## Zn_1 on Os(0001)
r2SCAN+rVV10 results
shortest distance to an Os atom at the transition state of the lowest-barrier hop: 2.49 Å
adatom height at the transition state of the easiest hop, relative to the clean surface's outermost atom: 2.03 Å
Bader charge at the saddle point for the most favorable hop: 0.33 e
magnitude of the Hirshfeld atomic spin population N↑ − N↓ of the adatom at the easiest hop's saddle point: 0.00 μ_B